Q: What does the bands' velocities (r2SCAN, with PBEsol's spin-orbit correction) give for GaGe3HfSc (space group Amm2)?
A: The Drude plasma frequency from r2SCAN, SOC-corrected where applicable is 5.10 eV.

Q: What does the bands' velocities (r2SCAN, with PBEsol's spin-orbit correction) give for C3HfTi2 (space group Immm)?
A: The Drude plasma frequency from r2SCAN, SOC-corrected where applicable is 3.55 eV.

Task: estimate the the bands' velocities (r2SCAN, with PBEsol's spin-orbit correction) result for AlHfPt (space group P-62m).
Answer: Drude plasma frequency from r2SCAN, SOC-corrected where applicable 3.27 eV

Q: What does the bands' velocities (r2SCAN, with PBEsol's spin-orbit correction) give for Hg2NOTi4 (space group P-3m1)?
A: The Drude plasma frequency from r2SCAN, SOC-corrected where applicable is 3.26 eV.

Q: What does the bands' velocities (r2SCAN, with PBEsol's spin-orbit correction) give for Th5Sc3 (space group Cmmm) (spin-orbit: if heavy)?
A: The Drude plasma frequency from r2SCAN, SOC-corrected where applicable is 3.07 eV.

Task: estimate the the bands' velocities (r2SCAN, with PBEsol's spin-orbit correction) result for Sc4Th (space group Cmmm).
Answer: Drude plasma frequency from r2SCAN, SOC-corrected where applicable 2.90 eV

Task: estimate the the bands' velocities (r2SCAN, with PBEsol's spin-orbit correction) result for AlB2W2 (space group P4/mbm).
Answer: Drude plasma frequency from r2SCAN, SOC-corrected where applicable 4.49 eV

Task: estimate the the bands' velocities (r2SCAN, with PBEsol's spin-orbit correction) result for Ti4TaC4 (space group C2/m) (spin-orbit: if heavy).
Answer: Drude plasma frequency from r2SCAN, SOC-corrected where applicable 3.19 eV

Q: What does the bands' velocities (r2SCAN, with PBEsol's spin-orbit correction) give for Be4NaPt5 (space group Pmmm) (spin-orbit: if heavy)?
A: The Drude plasma frequency from r2SCAN, SOC-corrected where applicable is 5.64 eV.

Q: What does the bands' velocities (r2SCAN, with PBEsol's spin-orbit correction) give for B2Ir2La (space group Fddd) (spin-orbit: if heavy)?
A: The Drude plasma frequency from r2SCAN, SOC-corrected where applicable is 3.34 eV.

Task: estimate the the bands' velocities (r2SCAN, with PBEsol's spin-orbit correction) result for ScPdSn (space group P-62c).
Answer: Drude plasma frequency from r2SCAN, SOC-corrected where applicable 1.89 eV

Q: What does the bands' velocities (r2SCAN, with PBEsol's spin-orbit correction) give for CsPd2Sb (space group Pmmn)?
A: The Drude plasma frequency from r2SCAN, SOC-corrected where applicable is 3.62 eV.

Q: What does the bands' velocities (r2SCAN, with PBEsol's spin-orbit correction) give for Y3HfN4 (space group Cmmm)?
A: The Drude plasma frequency from r2SCAN, SOC-corrected where applicable is 4.90 eV.

Q: What does the bands' velocities (r2SCAN, with PBEsol's spin-orbit correction) give for AlHf3N (space group Cmcm)?
A: The Drude plasma frequency from r2SCAN, SOC-corrected where applicable is 3.82 eV.

Q: What does the bands' velocities (r2SCAN, with PBEsol's spin-orbit correction) give for HfZr4C4 (space group C2/m) (spin-orbit: if heavy)?
A: The Drude plasma frequency from r2SCAN, SOC-corrected where applicable is 3.40 eV.

Q: What does the bands' velocities (r2SCAN, with PBEsol's spin-orbit correction) give for B2 AlIr (space group Pm-3m)?
A: The Drude plasma frequency from r2SCAN, SOC-corrected where applicable is 3.97 eV.

Q: What does the bands' velocities (r2SCAN, with PBEsol's spin-orbit correction) give for tantalum monoboride (space group Cmcm)?
A: The Drude plasma frequency from r2SCAN, SOC-corrected where applicable is 4.57 eV.

Task: estimate the the bands' velocities (r2SCAN, with PBEsol's spin-orbit correction) result for Cu2PtSc3 (space group P-3m1).
Answer: Drude plasma frequency from r2SCAN, SOC-corrected where applicable 3.81 eV

Task: estimate the the bands' velocities (r2SCAN, with PBEsol's spin-orbit correction) result for La5SiTe4 (space group I4/m).
Answer: Drude plasma frequency from r2SCAN, SOC-corrected where applicable 3.76 eV

Task: estimate the the bands' velocities (r2SCAN, with PBEsol's spin-orbit correction) result for CrB-type HfAl (space group Cmcm).
Answer: Drude plasma frequency from r2SCAN, SOC-corrected where applicable 4.74 eV

Q: What does the bands' velocities (r2SCAN, with PBEsol's spin-orbit correction) give for TeY2Zn (space group Cmcm)?
A: The Drude plasma frequency from r2SCAN, SOC-corrected where applicable is 2.91 eV.

Q: What does the bands' velocities (r2SCAN, with PBEsol's spin-orbit correction) give for Ti3SnC2 MAX phase (space group P63/mmc)?
A: The Drude plasma frequency from r2SCAN, SOC-corrected where applicable is 3.97 eV.

Q: What does the bands' velocities (r2SCAN, with PBEsol's spin-orbit correction) give for Hf3InN (space group Cmcm)?
A: The Drude plasma frequency from r2SCAN, SOC-corrected where applicable is 3.68 eV.

Q: What does the bands' velocities (r2SCAN, with PBEsol's spin-orbit correction) give for C15 Laves phase TaV2?
A: The Drude plasma frequency from r2SCAN, SOC-corrected where applicable is 2.99 eV.

Task: estimate the the bands' velocities (r2SCAN, with PBEsol's spin-orbit correction) result for C3TlZr4 (space group P63/mmc).
Answer: Drude plasma frequency from r2SCAN, SOC-corrected where applicable 3.10 eV

Q: What does the bands' velocities (r2SCAN, with PBEsol's spin-orbit correction) give for ZrTaN (space group P4/nmm)?
A: The Drude plasma frequency from r2SCAN, SOC-corrected where applicable is 5.08 eV.

Task: estimate the the bands' velocities (r2SCAN, with PBEsol's spin-orbit correction) result for PtTa (space group P4/mmm).
Answer: Drude plasma frequency from r2SCAN, SOC-corrected where applicable 6.37 eV

Q: What does the bands' velocities (r2SCAN, with PBEsol's spin-orbit correction) give for GaNiTa4 (space group I422) (spin-orbit: if heavy)?
A: The Drude plasma frequency from r2SCAN, SOC-corrected where applicable is 3.01 eV.

Q: What does the bands' velocities (r2SCAN, with PBEsol's spin-orbit correction) give for Be2Mo2Ta (space group P4/mbm)?
A: The Drude plasma frequency from r2SCAN, SOC-corrected where applicable is 4.05 eV.

Q: What does the bands' velocities (r2SCAN, with PBEsol's spin-orbit correction) give for orthorhombic ditungsten carbide?
A: The Drude plasma frequency from r2SCAN, SOC-corrected where applicable is 4.33 eV.

Q: What does the bands' velocities (r2SCAN, with PBEsol's spin-orbit correction) give for Bi5CaTh4 (space group Immm)?
A: The Drude plasma frequency from r2SCAN, SOC-corrected where applicable is 3.05 eV.

Q: What does the bands' velocities (r2SCAN, with PBEsol's spin-orbit correction) give for GaRhTa (space group Pnma) (spin-orbit: if heavy)?
A: The Drude plasma frequency from r2SCAN, SOC-corrected where applicable is 2.91 eV.